Computed values

Crystal & System & Theory & Remark & Result \\
\hline
clean (110) facet of W & H2O adsorbed on a full inhibitor layer of octylphosphonic acid (bound by OctPO3H2 → PC8H18O3* + ½ H2; 5.4 per nm²), 1.48 nm² cell & rev-vdW-DF2//r²SCAN+rVV10 & r2SCAN+rVV10 missed its lab check on layers' densities and losses & non-dissociative adsorption energy (negative if bound) -0.44 eV \\
TiN(111), with a full layer of NH in the places of the next N & MoF6 adsorbed, 0.93 nm² cell, gas at 10 Pa & transition-state theory on r²SCAN+rVV10 & not checked against measurements; crowded by its periodic images; the adsorbed molecule is an ion & log10 of the equilibrium fractional coverage of the molecular (non-dissociated) precursor state at 250 °C, ignoring its reactions 0.0 \\
(0001) surface of β-Si$_3$N$_4$ bearing 6.0 Si-H bonds and 6.0 NH groups per square nanometer & reaction Si-H* + MoF6 → Si-F* + MoHF5, 1.50 nm² cell, gas at 10 Pa & transition-state theory on HSE06-D3(BJ)//r²SCAN+rVV10 & r2SCAN+rVV10 missed its lab check on sticking probabilities; includes a rearrangement of the surface; the adsorbed molecule has a nearly broken bond & activation energy for reaction out of the adsorbed state from the Arrhenius equation at 250 °C 2.94 eV; base-10 logarithm of the unimolecular rate constant from the adsorbed state in s⁻¹ at 250 °C -16.9 \\
wurtzite CoO(0001) with 5.7 bridging OH per nm² (a model of native cobalt oxide) & reaction C4H9S* + H2 → BuSH + H* at a full inhibitor layer of butanethiol (bound by BuSH + OH* → C4H9S* + H2O; 5.7 per nm²), 1.40 nm² cell & HSE06-D3(BJ)//r²SCAN+rVV10 & r2SCAN+rVV10 missed its lab check on layers' densities and losses; a higher saddle may lie on the way; an unconfirmed saddle; the reference surface relaxed to a lower form; the surface rearranged as it relaxed & ΔE$_{TS}$ (vs. separated reactants) 1.30 eV \\
amorphous WO3 with 4.1 OH per nm² (a model of tungsten's native oxide), carrying the product of O-H* + RuCpEt(CO)2 → O-Ru(C5H5)(CO)2* + C2H6 & reaction Ru(C5H5)(CO)2* + H2 → RuH(C5H5)(CO)2* + H* (with that H on an atom that held the fragment, and then RuC7H6O2 leaves to the gas), 1.46 nm² cell & r²SCAN+rVV10 & one patch of a glass that a learned potential made; the precursor's own reaction is doubtful & H–O separation at the saddle point for the bond that forms 2.08 Å; Ru–H separation at the saddle point for the bond that forms 2.37 Å; H-H separation in the transition state, bond broken in the reaction 0.76 Å; minimum possible magnitude of the transition state's imaginary frequency 282 cm^-1; zero-point energy of the transition state less that of the separated reactants 0.07 eV \\
methylated a-SiO$_2$ slab modeling SiOCH, bearing 2.8 Si-CH$_3$ groups and 1.4 OH groups per nm² & bis(N,N'-diisopropylacetamidinato)manganese adsorbed, 1.45 nm² cell, gas at 10 Pa & transition-state theory on rev-vdW-DF2//r²SCAN+rVV10 & not checked against measurements; one patch of a glass that a learned potential made; the slab may have a lower form & log10 of the equilibrium fractional coverage of the molecular (non-dissociated) precursor state at 250 °C, ignoring its reactions -6.9 \\
(2×1)-O/Mo(110) with 1/2 ML of O at 3-fold sites & bis(ethylcyclopentadienyl)ruthenium adsorbed on a full inhibitor layer of (dimethylamino)trimethylsilane (bound by SiMe3(NMe2) → SiC3H9* + C2H6N*; 1.1 per nm²), 1.82 nm² cell & transition-state theory on rev-vdW-DF2//r²SCAN+rVV10 & not checked against measurements; with estimated vibrations & Arrhenius activation energy of molecular desorption at 250 °C 0.67 eV; log10 of the molecular desorption rate constant in s⁻¹ at 150 °C 10.2; log10 of the molecular desorption rate constant in s⁻¹ at 250 °C 11.7; log10 of the molecular desorption rate constant in s⁻¹ at 350 °C 12.8 \\
hydroxylated hexagonal La2O3(0001), with 10.0 OH per nm² & reaction Ru(tmm)(CO)3 → Ru(tmm)(CO)2* + CO (Ru(tmm)(CO)3 = tricarbonyl(trimethylenemethane)ruthenium) at a full inhibitor layer of butanethiol (bound by BuSH + OH* → C4H9S* + H2O; 5.8 per nm²), 1.20 nm² cell & optB88-vdW//r²SCAN+rVV10 & not checked against measurements; from a constrained structure, not a true saddle; the slab has a lower form; the surface has many forms, and lower ones may exist & ΔE$_{TS}$ (vs. separated reactants) 7.92 eV; activation barrier from the adsorbed state 8.40 eV; transition-state energy difference between the inhibited and uninhibited surfaces (inhibited − uninhibited, each at its best site) 7.27 eV \\
disordered RuO2 layer on Ru(0001), with 3.8 OH per nm² (a model of ruthenium's native oxide), carrying the product of MoCl5 → MoCl4* + Cl* & H2 adsorbed, 1.57 nm² cell & r²SCAN+rVV10 & not checked against measurements; a structure isn't fully relaxed; one patch of a glass that a learned potential made; the precursor's own reaction is doubtful & non-dissociative adsorption energy (negative if bound) -0.06 eV \\
hydrogen-passivated Si$_{0.5}$Ge$_{0.5}$(100)-(2×1) surface with a single H on every dimer atom & reaction Ge-H* + MoF6 → Ge-F* + MoHF5, 1.22 nm² cell, gas at 10 Pa & transition-state theory on optB88-vdW//r²SCAN+rVV10 & r2SCAN+rVV10 missed its lab check on sticking probabilities; a higher saddle may lie on the way; an electron probably moves on adsorption; one random arrangement of the alloy; the path was followed in a higher electronic state; with estimated vibrations & log10 of the net rate per site in s⁻¹ at 150 °C, ignoring competing reactions -5.7; log10 of the net rate per site in s⁻¹ at 250 °C, ignoring competing reactions -3.7; log10 of the net rate per site in s⁻¹ at 350 °C, ignoring competing reactions -2.6; log10 of the net rate per site in s⁻¹ at 450 °C, ignoring competing reactions -2.1 \\
amorphous Al$_2$O$_3$ surface with an OH density of 7.2 nm⁻² & reaction Mo(CO)6 → Mo(CO)5* + CO at a full inhibitor layer of octylphosphonic acid (bound by OctPO3H2 → OctPO3H2*; 4.5 per nm²), less one molecule per cell,, 1.11 nm² cell, gas at 10 Pa & transition-state theory on HSE06-D3(BJ)//r²SCAN+rVV10 & not checked against measurements; a higher saddle may lie on the way; an unconfirmed saddle; one patch of a glass that a learned potential made; the reference layer relaxed to a lower form; the separated products may be too high; the slab has a lower form; with estimated vibrations & log10 of the net rate per site in s⁻¹ at 150 °C, ignoring competing reactions -24.7; log10 of the net rate per site in s⁻¹ at 250 °C, ignoring competing reactions -20.0; log10 of the net rate per site in s⁻¹ at 350 °C, ignoring competing reactions -16.8 \\
amorphous HfO$_2$ surface with an OH density of 6.7 nm⁻² & reaction [C6H5O3P]H* + HfCl4 → [C6H5O3P]HfCl3* + HCl at a full inhibitor layer of phenylphosphonic acid (bound by PhPO3H2 + OH* → PC6H5O3* + H* + H2O; 3.3 per nm²), less one molecule per cell,, 1.19 nm² cell & r²SCAN+rVV10 & not checked against measurements; one patch of a glass that a learned potential made & ΔE$_{TS}$ (vs. separated reactants) -0.89 eV; activation barrier from the adsorbed state 0.66 eV; reaction energy with the products still adsorbed, referenced to the separated reactants -1.13 eV; reaction energy from the separated reactants to the separated products -0.78 eV \\
Ru(0001) surface covered by a quarter monolayer of oxygen on hcp sites in a (2×2) pattern & reaction HfCl4 → HfCl3* + Cl* at a full inhibitor layer of aniline (bound by aniline → C6H6N* + ½ H2; 4.0 per nm²), 1.76 nm² cell & optB88-vdW//r²SCAN+rVV10 & not checked against measurements; includes a rearrangement of the surface; other bonds change too; the inhibitors move aside, over an unknown barrier & reaction energy with the products still adsorbed, referenced to the separated reactants -0.80 eV \\
hydroxylated wurtzite ZnO(0001), with 5.6 bridging OH per nm² & MoF6 adsorbed, 1.08 nm² cell & r²SCAN+rVV10 & includes a rearrangement of the surface; the polar slab has an unscreened field & change in surface dipole moment per simulation cell upon adsorption (positive when its positive end faces outward) -1.56 e Å; zero-point energy (ZPE) contribution to the adsorption energy 0.09 eV; harmonic entropy change of adsorption, ΔS$_{ads}$(250 °C, 1 bar) -180 J/(mol K) \\
bare cubic TaN(100), distorted & reaction Ru(chd)(CO)3 → RuC9H8O3* (in which its C bonds to the surface's N; Ru(chd)(CO)3 = tricarbonyl(1,3-cyclohexadiene)ruthenium), 1.54 nm² cell, gas at 10 Pa & transition-state theory on r²SCAN+rVV10 & this method missed its lab check on sticking probabilities; a structure isn't fully relaxed; the ideal slab's distortion is peculiar to this cell; the product can fall back, so it assumes a further step that takes 1 s; with estimated vibrations & log10 of the net rate per site in s⁻¹ at 150 °C, ignoring competing reactions -2.7; log10 of the net rate per site in s⁻¹ at 250 °C, ignoring competing reactions -1.8; log10 of the net rate per site in s⁻¹ at 350 °C, ignoring competing reactions -1.2; log10 of the net rate per site in s⁻¹ at 450 °C, ignoring competing reactions -0.7 \\
a-MoO$_3$ with 4.1 OH/nm² (Mo native oxide model) & MoO2Cl2 adsorbed on a full inhibitor layer of pyridine (bound by pyridine → C5H4N* + H*; 2.0 per nm²), 1.46 nm² cell & transition-state theory on optB88-vdW//r²SCAN+rVV10 & not checked against measurements; a structure isn't fully relaxed; its electronic state is in doubt; one patch of a glass that a learned potential made; with estimated vibrations & Arrhenius activation energy of molecular desorption at 400 °C 1.77 eV; log10 of the molecular desorption rate constant in s⁻¹ at 250 °C 0.6; log10 of the molecular desorption rate constant in s⁻¹ at 400 °C 4.4; log10 of the molecular desorption rate constant in s⁻¹ at 550 °C 6.8 \\